DFT results

rev-vdW-DF2 predicts that Al(CH3)2Cl adsorbed on the Cl-precovered (7.5 nm⁻²), Al/Ni-terminated NiAl(110) surface (0.94 nm² cell) (remark: the layer rearranges into a higher form than its reference, and a lower one may exist; an adsorbed state may be short-lived) has a closest Al(ads)–Ni(surf) contact of 2.72 angstrom, a closest Cl(ads)–Al(surf) contact of 2.33 angstrom, an Al–C bond length in the adsorbate of 1.98 angstrom and an Al–Cl bond length in the adsorbate of 2.38 angstrom.